Computed values

GGA-PBEsol predicts that the Mo_Co defect in L12 TaCo3 (space group Pm-3m) (sublattice concentration 1/24) has a lattice parameter along the a axis of 3.611 Å, a mean distance between the dopant and its 12 nearest neighbours of 2.602 Å and a per-atom volume change ΔV/V_0 of 1.837 %.
r²SCAN predicts that Sc substituting for Y in YRhZn4 (space group F-43m) (1 in 4) has a lattice parameter along the a axis of 7.139 Å, a mean distance between the dopant and its 16 nearest neighbours of 2.953 Å and a per-atom volume change ΔV/V_0 of -1.731 %.
r²SCAN gives Ga4NP2Sb (space group Pmm2) a lattice parameter along the a axis of 3.808 Å, a lattice constant b of 3.830 Å and a c of 10.71 Å.
GGA-PBEsol predicts that a sheet of TaMo3ReS10 has a lattice parameter along the a axis of 3.162 Å, a lattice constant b of 13.72 Å and a thickness between the outermost atoms of 3.178 Å.
r²SCAN predicts that La2Au4Al3Si (lanthanum gold aluminum silicide) (space group P-4m2) has a lattice parameter along the a axis of 4.439 Å and a c of 10.38 Å.
r²SCAN predicts that Ti-site vanadium in Ti-Rh compound Ti2Rh (space group I4/mmm) (sublattice concentration 1/18) has a lattice parameter along the a axis of 3.041 Å, a c of 9.784 Å, a mean distance between the dopant and its 14 nearest neighbours of 2.867 Å and a per-atom volume change ΔV/V_0 of -0.798 %.
GGA-PBEsol gives the Ni_Sn defect (10-fold site) in Pt-Sn compound Pt2Sn3 (space group P63/mmc) (5.56% Ni substitution) a lattice parameter along the a axis of 4.288 Å, a c of 13.13 Å, a mean distance between the dopant and its 10 nearest neighbours of 2.956 Å and a per-atom volume change ΔV/V_0 of -2.070 %.
r²SCAN predicts that the Mg_K defect in cubic perovskite KTaO3 (sublattice concentration 1/8) (remark: doubtful: the cell's symmetry or starting geometry may have kept it from a lower structure) has a lattice parameter along the a axis of 3.984 Å, a mean distance between the dopant and its 12 nearest neighbours of 2.739 Å and a per-atom volume change ΔV/V_0 of -0.457 %.
r²SCAN gives the Ti-Ir-Al compound Ti2IrAl3 (space group P63/mmc) a lattice parameter along the a axis of 5.145 Å and a c of 8.112 Å.
r²SCAN gives the Bi_Sb defect (4-fold site) in BaPd2Sb2 (barium palladium antimonide) (space group P4/nmm) (sublattice concentration 1/12) a lattice parameter along the a axis of 4.781 Å, a c of 10.80 Å, a mean distance between the dopant and its 4 nearest neighbours of 2.825 Å and a per-atom volume change ΔV/V_0 of 0.616 %.
GGA-PBEsol predicts that Zn4As2Se (space group Cmcm) has a lattice parameter along the a axis of 6.516 Å, a lattice constant b of 11.16 Å and a c of 7.969 Å.
HSE gives the Au_Nb defect (6-fold site) in hexagonal perovskite Ba5Nb4O15 (sublattice concentration 1/4) a lattice parameter along the a axis of 5.779 Å, a c of 11.81 Å, a mean distance between the dopant and its 6 nearest neighbours of 2.004 Å and a per-atom volume change ΔV/V_0 of -0.494 %.
r2SCAN+D3(BJ) gives In3Se4 (indium selenide) (space group R-3m) a lattice parameter along the a axis of 3.995 Å and a c of 38.28 Å. Measurements on it find a = 3.964, c = 39.59 Å (layered rhombohedral).
r²SCAN gives the Ir_Co defect (next to 8 Si) in MoCo3Si5 (molybdenum cobalt silicide) (space group I-4m2) (sublattice concentration 1/12) a lattice parameter along the a axis of 3.813 Å, a c of 16.49 Å, a mean distance between the dopant and its 8 nearest neighbours of 2.441 Å and a per-atom volume change ΔV/V_0 of 1.662 %.
GGA-PBEsol predicts that Zn substituting for Co (4-fold site) in Co2P (space group P-62m) (1 in 18) has a lattice parameter along the a axis of 5.754 Å, a c of 3.295 Å, a mean distance between the dopant and its 4 nearest neighbours of 2.364 Å and a per-atom volume change ΔV/V_0 of 1.463 %.
r²SCAN predicts that the In_Cd defect (next to 4 S) in Cd2Zn4S5Se (space group Pm) (sublattice concentration 1/4) has a lattice parameter along the a axis of 6.967 Å, a lattice constant b of 3.943 Å, a c of 9.690 Å, a mean distance between the dopant and its 4 nearest neighbours of 2.602 Å and a per-atom volume change ΔV/V_0 of 1.432 %.
r²SCAN predicts that Au3Ag2In2 (space group P-1) has a lattice parameter along the a axis of 4.215 Å, a lattice constant b of 5.097 Å, a c of 6.749 Å, a crystal density of 13.15 g/cm3, a mean nearest-neighbour distance of 2.902 Å and a minimum nearest-neighbour distance of 2.887 Å.
r²SCAN predicts that Mn substituting for Ir (site 1 of 2) in TaIr (space group Pmma) (1 in 12) has a lattice parameter along the a axis of 13.70 Å, a lattice constant b of 2.885 Å, a c of 4.794 Å, a mean distance between the dopant and its 12 nearest neighbours of 2.817 Å and a per-atom volume change ΔV/V_0 of -0.440 %.
r²SCAN gives Hf2Pt9Sb (space group P4/mmm) a lattice parameter along the a axis of 4.014 Å and a c of 12.14 Å.
r²SCAN predicts that Pd substituting for Au in ZrAu2 (space group I4/mmm) (1 in 18) has a lattice parameter along the a axis of 3.576 Å, a c of 8.756 Å, a mean distance between the dopant and its 10 nearest neighbours of 2.896 Å and a per-atom volume change ΔV/V_0 of -0.472 %.
r²SCAN predicts that the F_O defect in KLaTa2O6 (potassium lanthanum tantalum oxide) (space group Fm-3m) (16.7% F substitution) has a lattice parameter along the a axis of 8.128 Å, a mean distance between the dopant and its 2 nearest neighbours of 2.186 Å and a per-atom volume change ΔV/V_0 of 2.839 %.
r²SCAN gives the Li_Hg defect (site 4 of 4) in Cd3Hg4STe6 (space group Cm) (12.5% Li substitution) a lattice parameter along the a axis of 15.11 Å, a lattice constant b of 4.508 Å, a c of 13.76 Å, a mean distance between the dopant and its 4 nearest neighbours of 2.722 Å and a per-atom volume change ΔV/V_0 of -1.504 %.
r²SCAN gives RuFeIrSi (ruthenium iron iridium silicide) (space group F-43m) a lattice parameter along the a axis of 5.911 Å, a crystal density of 12.13 g/cm3, a mean nearest-neighbour distance of 2.559 Å and a minimum nearest-neighbour distance of 2.559 Å.
r²SCAN gives YCoGa (space group P31m) a lattice parameter along the a axis of 6.940 Å and a c of 3.741 Å.
r2SCAN+D3(BJ) predicts that the Al_Sn defect in Hf2ZrSnSe8 (hafnium zirconium tin selenide) (space group P3m1) (sublattice concentration 1/4) has a lattice parameter along the a axis of 3.763 Å, a c of 24.68 Å, a mean distance between the dopant and its 6 nearest neighbours of 2.591 Å and a per-atom volume change ΔV/V_0 of -1.576 %.
r²SCAN gives Ir substituting for Co in VCoPtPd (space group I-4m2) (1 in 8) (remark: doubtful) a lattice parameter along the a axis of 3.819 Å, a c of 7.575 Å, a mean distance between the dopant and its 12 nearest neighbours of 2.706 Å and a per-atom volume change ΔV/V_0 of 0.641 %.
r2SCAN+D3(BJ) gives Zn substituting for Bi (next to 3 Bi) in Bi3Te2S (space group P-3m1) (5.56% Zn) a lattice parameter along the a axis of 4.292 Å, a c of 24.00 Å, a mean distance between the dopant and its 3 nearest neighbours of 2.698 Å and a per-atom volume change ΔV/V_0 of -0.864 %.
GGA-PBEsol predicts that a (110) film of CrIr4 (about 8 Å thick ({210} on the underlying cubic axes)) has a lattice parameter along the a axis of 3.772 Å, a lattice constant b of 8.465 Å, a mean nearest-neighbour distance of 2.546 Å and a thickness between the outermost atoms of 7.240 Å.
r²SCAN predicts that YLuNb2O8 (yttrium lutetium niobium oxide) (space group P2) has a lattice parameter along the a axis of 5.082 Å, a lattice constant b of 5.397 Å and a c of 5.285 Å.
r²SCAN predicts that Mo-site vanadium in Mo-Fe-Ga compound MoFeGa (space group P-62m) (sublattice concentration 1/9) has a lattice parameter along the a axis of 6.980 Å, a c of 2.769 Å, a mean distance between the dopant and its 13 nearest neighbours of 2.677 Å and a per-atom volume change ΔV/V_0 of -0.619 %.
r²SCAN gives the As_N defect (site 6 of 8) in GaAl3N4 (gallium aluminum nitride) (space group R3m) (4.17% As substitution) a lattice parameter along the a axis of 3.150 Å, a c of 61.72 Å, a mean distance between the dopant and its 4 nearest neighbours of 2.257 Å and a per-atom volume change ΔV/V_0 of 3.605 %.
r²SCAN gives the Pt-Pd-Cu compound PtPd4Cu4 (space group I4/mmm) a lattice parameter along the a axis of 8.090 Å and a c of 3.732 Å.